r2SCAN + SOC predicts that ZrMoSi (Pnma) (r2SCAN-relaxed structure, b < a < c) has a ballistic conductance per area (across the (111) plane) of 0.314 ×10¹⁵ S/m².

DFT (r2SCAN) predicts that δ′-Ti2N (I41/amd) (r2SCAN structure) has a ballistic conductance per area (across the (001) plane) of 0.334 ×10¹⁵ S/m², a ballistic conductance per area (across the (100) plane) of 0.438 ×10¹⁵ S/m², a ballistic conductance per area (across the (110) plane) of 0.467 ×10¹⁵ S/m², a ballistic conductance per area (across the (101) plane) of 0.431 ×10¹⁵ S/m² and a ballistic conductance per area (across the (111) plane) of 0.456 ×10¹⁵ S/m².

r2SCAN + SOC predicts that Sc3As2 (Pnma) (r2SCAN-relaxed structure, b < a < c) has a ballistic conductance per area (across the (111) plane) of 0.304 ×10¹⁵ S/m².

DFT (r2SCAN) gives Zr5Sn3 (P6_3/mcm) (relaxed using the r2SCAN functional) a ballistic conductance per area (across the (0001) plane) of 0.317 ×10¹⁵ S/m², a ballistic conductance per area (across the (10-10) plane) of 0.211 ×10¹⁵ S/m², a ballistic conductance per area (across the (11-20) plane) of 0.214 ×10¹⁵ S/m² and a ballistic conductance per area (across the (10-11) plane) of 0.288 ×10¹⁵ S/m².

DFT (PBEsol) gives CrB-type HfAl (remark: not checked against measurements) a ballistic conductance per area (across the (001) plane) of 0.435 ×10¹⁵ S/m², a ballistic conductance per area (across the (100) plane) of 0.831 ×10¹⁵ S/m², a ballistic conductance per area (across the (010) plane) of 0.416 ×10¹⁵ S/m², a ballistic conductance per area (across the (110) plane) of 0.815 ×10¹⁵ S/m², a ballistic conductance per area (across the (101) plane) of 0.746 ×10¹⁵ S/m² and a ballistic conductance per area (across the (011) plane) of 0.431 ×10¹⁵ S/m².

hybrid DFT (HSE06) predicts that AlB2-type niobium diboride (remark: not checked against measurements) has a ballistic conductance per area (across the (0001) plane) of 1.26 ×10¹⁵ S/m², a ballistic conductance per area (across the (10-10) plane) of 1.24 ×10¹⁵ S/m², a ballistic conductance per area (across the (11-20) plane) of 1.25 ×10¹⁵ S/m², a ballistic conductance per area (across the (10-11) plane) of 1.24 ×10¹⁵ S/m² and a ballistic conductance per area (mean over all planes) of 1.24 ×10¹⁵ S/m².

r2SCAN + SOC predicts that FeB-type HfSi (Pnma) (remark: not checked against measurements) has a ballistic conductance per area (across the (001) plane) of 0.163 ×10¹⁵ S/m², a ballistic conductance per area (across the (100) plane) of 0.188 ×10¹⁵ S/m², a ballistic conductance per area (across the (010) plane) of 0.203 ×10¹⁵ S/m², a ballistic conductance per area (across the (110) plane) of 0.197 ×10¹⁵ S/m², a ballistic conductance per area (across the (101) plane) of 0.176 ×10¹⁵ S/m² and a ballistic conductance per area (across the (011) plane) of 0.194 ×10¹⁵ S/m².

DFT (PBEsol) gives Pd5InSe (P4/mmm) (r2SCAN structure) a ballistic conductance per area (across the (001) plane) of 0.412 ×10¹⁵ S/m², a ballistic conductance per area (across the (100) plane) of 0.382 ×10¹⁵ S/m², a ballistic conductance per area (across the (110) plane) of 0.422 ×10¹⁵ S/m², a ballistic conductance per area (across the (101) plane) of 0.412 ×10¹⁵ S/m² and a ballistic conductance per area (across the (111) plane) of 0.420 ×10¹⁵ S/m².

DFT (r2SCAN) gives CrB-type VB (Cmcm) (r2SCAN structure, axes c < a < b) a ballistic conductance per area (across the (001) plane) of 0.606 ×10¹⁵ S/m², a ballistic conductance per area (across the (100) plane) of 0.472 ×10¹⁵ S/m², a ballistic conductance per area (across the (010) plane) of 0.599 ×10¹⁵ S/m², a ballistic conductance per area (across the (110) plane) of 0.491 ×10¹⁵ S/m², a ballistic conductance per area (across the (101) plane) of 0.536 ×10¹⁵ S/m² and a ballistic conductance per area (across the (011) plane) of 0.607 ×10¹⁵ S/m².

DFT (r2SCAN) predicts that NiAs-type IrSn (P6_3/mmc) (relaxed using the r2SCAN functional) has a ballistic conductance per area (across the (0001) plane) of 0.608 ×10¹⁵ S/m², a ballistic conductance per area (across the (10-10) plane) of 0.730 ×10¹⁵ S/m², a ballistic conductance per area (across the (11-20) plane) of 0.717 ×10¹⁵ S/m² and a ballistic conductance per area (across the (10-11) plane) of 0.686 ×10¹⁵ S/m².

hybrid DFT (HSE06) predicts that MnP-type palladium monosilicide (r2SCAN-relaxed structure, b < a < c) has a ballistic conductance per area (across the (111) plane) of 0.556 ×10¹⁵ S/m².

DFT (r2SCAN) gives CrB-type strontium monosilicide (relaxed using the r2SCAN functional, c the shortest axis and b the longest) a ballistic conductance per area (across the (001) plane) of 0.225 ×10¹⁵ S/m², a ballistic conductance per area (across the (100) plane) of 0.150 ×10¹⁵ S/m², a ballistic conductance per area (across the (010) plane) of 0.0979 ×10¹⁵ S/m², a ballistic conductance per area (across the (110) plane) of 0.148 ×10¹⁵ S/m², a ballistic conductance per area (across the (101) plane) of 0.201 ×10¹⁵ S/m² and a ballistic conductance per area (across the (011) plane) of 0.215 ×10¹⁵ S/m².

LAK predicts that HfPtAl (P-62c) (relaxed using the r2SCAN functional) has a ballistic conductance per area (across the (0001) plane) of 0.361 ×10¹⁵ S/m², a ballistic conductance per area (across the (10-10) plane) of 0.185 ×10¹⁵ S/m², a ballistic conductance per area (across the (11-20) plane) of 0.187 ×10¹⁵ S/m² and a ballistic conductance per area (across the (10-11) plane) of 0.292 ×10¹⁵ S/m².

DFT (r2SCAN) gives Au2ScAl (Fm-3m) (remark: not checked against measurements; the lattice has imaginary phonons at 295 K in one or more functionals) a ballistic conductance per area (across the (001) plane) of 0.689 ×10¹⁵ S/m², a ballistic conductance per area (across the (110) plane) of 0.717 ×10¹⁵ S/m², a ballistic conductance per area (across the (111) plane) of 0.764 ×10¹⁵ S/m² and a ballistic conductance per area (mean over all planes) of 0.724 ×10¹⁵ S/m².

r2SCAN + SOC gives CaPtP (Pmc21) (r2SCAN structure, axes a < c < b) (remark: its Fermi surface is small, so slight doping could change this greatly; it has a gap, or nearly one, in some functional, so may be no metal) a ballistic conductance per area (across the (111) plane) of 0.0308 ×10¹⁵ S/m².

r2SCAN + SOC predicts that SrNiGe2 (Cmcm) (relaxed using the r2SCAN functional, c the shortest axis and b the longest) has a ballistic conductance per area (across the (001) plane) of 0.676 ×10¹⁵ S/m², a ballistic conductance per area (across the (100) plane) of 0.547 ×10¹⁵ S/m², a ballistic conductance per area (across the (010) plane) of 0.368 ×10¹⁵ S/m², a ballistic conductance per area (across the (110) plane) of 0.543 ×10¹⁵ S/m², a ballistic conductance per area (across the (101) plane) of 0.607 ×10¹⁵ S/m² and a ballistic conductance per area (across the (011) plane) of 0.664 ×10¹⁵ S/m².

hybrid DFT (HSE06) gives PbTaSe2 (P-6m2) (r2SCAN structure) (remark: the lattice has imaginary phonons at 295 K in one or more functionals) a ballistic conductance per area (across the (0001) plane) of 0.149 ×10¹⁵ S/m², a ballistic conductance per area (across the (10-10) plane) of 0.452 ×10¹⁵ S/m², a ballistic conductance per area (across the (11-20) plane) of 0.434 ×10¹⁵ S/m² and a ballistic conductance per area (across the (10-11) plane) of 0.446 ×10¹⁵ S/m².

hybrid DFT (HSE06) gives IrIn2 (Fddd) (crystal structure from r²SCAN, cell edges a, b, c in order of increasing length) a ballistic conductance per area (across the (111) plane) of 0.551 ×10¹⁵ S/m².

DFT (r2SCAN) gives HfSn (P2_13) (relaxed using the r2SCAN functional) (remark: the lattice has imaginary phonons at 295 K in one or more functionals) a ballistic conductance per area (across the (001) plane) of 0.478 ×10¹⁵ S/m², a ballistic conductance per area (across the (110) plane) of 0.479 ×10¹⁵ S/m² and a ballistic conductance per area (across the (111) plane) of 0.483 ×10¹⁵ S/m².

LAK gives LuIrSi (Pnma) (r2SCAN-relaxed structure, b < a < c) a ballistic conductance per area (across the (111) plane) of 0.240 ×10¹⁵ S/m².

LAK predicts that LaRh2Si2 (I4/mmm) (relaxed using the r2SCAN functional) has a ballistic conductance per area (across the (001) plane) of 0.556 ×10¹⁵ S/m², a ballistic conductance per area (across the (100) plane) of 0.390 ×10¹⁵ S/m², a ballistic conductance per area (across the (110) plane) of 0.380 ×10¹⁵ S/m², a ballistic conductance per area (across the (101) plane) of 0.434 ×10¹⁵ S/m² and a ballistic conductance per area (across the (111) plane) of 0.408 ×10¹⁵ S/m².

DFT (r2SCAN) predicts that IrCuAl2 (Cmme) (r2SCAN structure, axes a < c < b) has a ballistic conductance per area (across the (001) plane) of 0.0614 ×10¹⁵ S/m², a ballistic conductance per area (across the (100) plane) of 0.111 ×10¹⁵ S/m², a ballistic conductance per area (across the (010) plane) of 0.0984 ×10¹⁵ S/m², a ballistic conductance per area (across the (110) plane) of 0.115 ×10¹⁵ S/m², a ballistic conductance per area (across the (101) plane) of 0.104 ×10¹⁵ S/m² and a ballistic conductance per area (across the (011) plane) of 0.0778 ×10¹⁵ S/m².

DFT (r2SCAN) predicts that La4Al5Br2 (Cmmm) (relaxed using the r2SCAN functional, c the shortest axis and b the longest) has a ballistic conductance per area (across the (001) plane) of 0.192 ×10¹⁵ S/m², a ballistic conductance per area (across the (100) plane) of 0.122 ×10¹⁵ S/m², a ballistic conductance per area (across the (010) plane) of 0.127 ×10¹⁵ S/m², a ballistic conductance per area (across the (110) plane) of 0.135 ×10¹⁵ S/m², a ballistic conductance per area (across the (101) plane) of 0.189 ×10¹⁵ S/m² and a ballistic conductance per area (across the (011) plane) of 0.192 ×10¹⁵ S/m².

r2SCAN + SOC gives ReCoB (Pnma) (r2SCAN-relaxed structure, b < a < c) a ballistic conductance per area (across the (001) plane) of 0.413 ×10¹⁵ S/m², a ballistic conductance per area (across the (100) plane) of 0.325 ×10¹⁵ S/m², a ballistic conductance per area (across the (010) plane) of 0.655 ×10¹⁵ S/m², a ballistic conductance per area (across the (110) plane) of 0.592 ×10¹⁵ S/m², a ballistic conductance per area (across the (101) plane) of 0.364 ×10¹⁵ S/m² and a ballistic conductance per area (across the (011) plane) of 0.609 ×10¹⁵ S/m².